First-principles data

Calculations on ZnNaP (P6_3/mmc) with PBEsol yield an electron effective mass m* of 0.13 m0.

Calculations on HgBeGeSe4 (I-4) with LDA yield an electron effective mass m* of 0.10 m0.